Computed values

Calculations on SnGe3S4 (Pmmm) (at 1 GPa) with PBEsol yield an electronic DOS in a window of about ±0.2 eV centered on the Fermi energy of 0.041 states/eV per atom.
Experiment gives unstrained Mn3Ge (D0_19, P63/mmc) an ordered moment of 2.4 μB (for Mn, 77 K, composition Mn3.4Ge). With AM05, we obtain for Mn3Ge (P63/mmc) (ε_[1-100] = +2.4%, uniaxial) an electronic DOS in a window of about ±0.2 eV centered on the Fermi energy of 1.273 states/eV per atom, a spin polarisation near the Fermi level of 47.61 % and a highest spin moment of any atom of 1.461 Bohr magnetons.
Calculations on WMoIrCu (Pmm2) (+2% uniaxial strain along [010]) with LDA yield an electronic DOS in a window of about ±0.2 eV centered on the Fermi energy of 0.692 states/eV per atom and an average band velocity magnitude at EF of 4.024 10⁵ m/s.
Calculations on Ti3SiB (Cmcm) (at 6 GPa) with AM05 yield an electronic DOS in a window of about ±0.2 eV centered on the Fermi energy of 0.713 states/eV per atom.
Calculations on Ba4AgAu2Bi (R-3m) with r2SCAN+SOC yield an electronic DOS in a window of about ±0.2 eV centered on the Fermi energy of 0.574 states/eV per atom.
With HSE06, we obtain for PdIn (P6/mmm) an electronic DOS in a window of about ±0.2 eV centered on the Fermi energy of 0.369 states/eV per atom and a total energy with respect to the CsCl structure type of 49.50 meV atom⁻¹.
Calculations on Nb3Ru4In (R-3m) with HSE03 yield an electronic DOS in a window of about ±0.2 eV centered on the Fermi energy of 0.803 states/eV per atom, a G_VRH of 58.40 GPa, an E_VRH of 162.0 GPa, a C11 of 358.6 GPa, a C12 of 193.9 GPa and a C13 of 169.0 GPa.
Calculations on Nb3WMo4 (P4/mmm) with HSE06 yield an electronic DOS in a window of about ±0.2 eV centered on the Fermi energy of 0.480 states/eV per atom, a G_VRH of 95.64 GPa, an E_VRH of 254.8 GPa, a C11 of 456.2 GPa, a C12 of 150.2 GPa and a C13 of 152.4 GPa.
With SCAN+rVV10, we obtain for Ta6Mo (I4/mmm) an electronic DOS in a window of about ±0.2 eV centered on the Fermi energy of 1.179 states/eV per atom.
With PBEsol, we obtain for TaHf7 (I4/mmm) (in the unit cell of TaNb7) an electronic DOS in a window of about ±0.2 eV centered on the Fermi energy of 1.265 states/eV per atom.
With v2-sregTM, we obtain for MgPdAu6 (I4/mmm) (-2.4% biaxial strain in the (001) plane) an electronic DOS in a window of about ±0.2 eV centered on the Fermi energy of 0.285 states/eV per atom.
With PBEsol, we obtain for Hf2C (P-3m1) an electronic DOS in a window of about ±0.2 eV centered on the Fermi energy of 0.654 states/eV per atom, an average band velocity magnitude at EF of 3.361 10⁵ m/s, a G_VRH of 69.82 GPa, an E_VRH of 179.9 GPa, a C11 of 323.1 GPa and a C12 of 51.41 GPa.
With LDA, we obtain for WCoSi (F-43m) an electronic DOS in a window of about ±0.2 eV centered on the Fermi energy of 1.358 states/eV per atom and an average band velocity magnitude at EF of 2.294 10⁵ m/s.
Calculations on Ti2Se3 (R-3m) (ε_[11-20] = +1%, uniaxial) with LDA yield an electronic DOS in a window of about ±0.2 eV centered on the Fermi energy of 0.904 states/eV per atom.
Calculations on CrIr (P4/mmm) (in the unit cell of VIr) with r2SCAN+SOC yield an electronic DOS in a window of about ±0.2 eV centered on the Fermi energy of 0.941 states/eV per atom, a highest spin moment of any atom of 2.641 Bohr magnetons and a largest orbital moment magnitude on any atom of 0.077 Bohr magnetons.
With r2SCAN+rVV10, we obtain for RhRu6 (R-3m) an electronic DOS in a window of about ±0.2 eV centered on the Fermi energy of 1.025 states/eV per atom.